Compound & Space group & System & Functional & Remark & Workfunction [eV] & lab value \\
\hline
TiSSe & - & sheet & r²SCAN & - & 5.49 & - \\
(010) ordered Ta₀.₂₅Nb₀.₇₅Ru surface & Cmmm & thickness t = 11.9 Å & GGA-PBEsol & - & 4.47 & - \\
(001) B31 nickel monosilicide surface & - & thickness t = 8.4 Å & GGA-PBE & - & 4.45 & NiSi (Pnma): work function = 4.82 eV \\
AuCuSb₂ (gold copper antimonide) & P3̄m1 & (101̄0) slab, thickness t = 15.1 Å & GGA-PBE & - & 4.35 & - \\
(001) rocksalt hafnium nitride surface & - & thickness t = 11.2 Å & GGA-PBEsol & - & 2.36 & HfN (Fm-3m): work function = 3.7 eV \\
AuTl2 & I4/mcm & (101) surface, 4.4 Å film & GGA-PBEsol & - & 3.76 & - \\
cupric oxide & - & sheet & GGA-PBE & - & 4.75 & - \\
(001) cubic silicon diphosphide surface & - & thickness t = 8.5 Å & optB88-vdW & - & 5.13 & - \\
(112̄0) intermetallic NiAgAl₂ surface & R3m & thickness t = 4.3 Å & r²SCAN & - & 4.30 & - \\
(001) intermetallic MnAu₂ surface & I4/mmm & thickness t = 8.6 Å & GGA-PBE & - & 4.81 & - \\
(110) ZrNbCN surface & P4/mmm & thickness t = 6.7 Å & GGA-PBEsol & - & 2.96 & - \\
TiCoSi (titanium cobalt silicide) & Pnma & (001) slab, thickness t = 13.8 Å & r²SCAN & - & 3.72 & - \\
SnCuO₂ (tin copper oxide) & P4mm & sheet, 3-layer-thick film & PBE+U+D3 & - & 4.89 & - \\
MgMnN2 & I-42d & (110) surface, 8.0 Å film & GGA-PBEsol & doubtful & 4.00 & - \\
(111) CaF2-type cobalt disilicide surface & - & thickness t = 15.3 Å & vdW-DF-cx & - & 5.22 & CoSi2 (Fm-3m): work function = 4.4 eV (approximate mid-value of reported values) \\
Bi₃Se₄ (bismuth selenide) & R3̄m & sheet, 2-layer-thick film & r²SCAN & - & 4.61 & - \\
(110) intermetallic Ni₂InSn surface & Fm3̄m & thickness t = 4.5 Å & GGA-PBE & - & 4.46 & - \\
(110) VGeSi surface & F222 & thickness t = 8.2 Å & GGA-PBEsol & - & 4.39 & - \\
cobalt & - & (001) film, ~10 Å thick & GGA-PBEsol & - & 4.79 & - \\
Pt2AgCu4Al3 & Cm & (010) surface, 8.4 Å film & GGA-PBEsol & - & 4.50 & - \\
AgSn2 & Fm-3m & (111) surface, 15.7 Å film & r²SCAN & - & 4.27 & - \\
(101̄0) intermetallic NiMn surface & R3̄m & thickness t = 7.7 Å & RPBE & doubtful & 4.43 & - \\
(100) ordered CoGe₀.₅Si₀.₅ surface & P2₁ & thickness t = 4.5 Å & GGA-PBEsol & - & 4.61 & - \\
(100) rutile vanadium dioxide surface & P4₂/mnm & thickness t = 6.9 Å & DFT-LDA & doubtful & 5.95 & VO2 (P21/c): work function = 4.81 eV \\